First-principles data

| crystal | symmetry | theory | computed bandgap energy [eV] |
|---|---|---|---|
| Ir2Pd3 | C2/m | HSE06 | 0.00 |